Computed values

r²SCAN gives lanthanum diffusion via vacancies in cubic NiAl (nickel monoaluminide) (Pm-3m, #221) (on Ni's site, paired with a vacancy of Ni) (remark: in the lowest pair an atom of Al has filled the Ni vacancy and left its own site empty) a lanthanum Bader net charge in the minimum-energy state of 0.87 e, a La magnetic moment in the lowest-energy configuration of 0 Bohr magnetons, a ground-state relaxation volume of 21.7 Å³, a d_min(La-Ni) in the lowest-energy configuration of 2.58 Å and a d_min(La-Al) in the lowest-energy configuration of 2.78 Å.

DD-PBE0 on HSE06 geometries gives gold replacing germanium in rutile germania (charge 0, spin 1/2, about C2h symmetry, nucleus: O with 2 Ge at 1.86 Å and 1 Au at 1.98 Å, 1.98 Å from the atom with the most spin, mean of 2 alike) an isotropic hyperfine parameter a for ¹⁷O of -41.4 MHz, an anisotropic ¹⁷O hyperfine coupling constant b (A∥ = a + 2b) of -7.71 MHz, a nuclear quadrupole coupling constant of ¹⁷O of 9.77 MHz and a Voronoi atomic spin population ρ of 0.043 electrons.

PBEsol on rescaled r2SCAN geometries gives a freestanding [2-1-10]-oriented nanowire, 1.07 nm in diameter, of hexagonal TaSi2 (tantalum disilicide) (P6222, #180) (30 atoms per repeat, as Ta10Si20) (remark: this method missed its lab check on elements' work functions; partly reconstructed from the ideal cut) a work function of 4.46 eV.

harmonic transition-state theory on rev-vdW-DF2 predicts that CH3C(CH3)C(CH3)CH3(a) → CH3C(CH2)C(CH3)CH3(a) + H(a) on RuAl(110)-Al/Ru (remark: this method missed its lab check on barriers) has a base-10 logarithm of the forward reaction rate constant in s⁻¹ at 200 °C of 9.1, a base-10 logarithm of the forward reaction rate constant in s⁻¹ at 300 °C of 9.7, a base-10 logarithm of the forward reaction rate constant in s⁻¹ at 400 °C of 10.1, a log10 of the site-normalized backward rate constant in s⁻¹ at unit coverages, 300 °C of 3.6 and a base-10 logarithm of the reactive sticking coefficient at 300 °C of 0.0.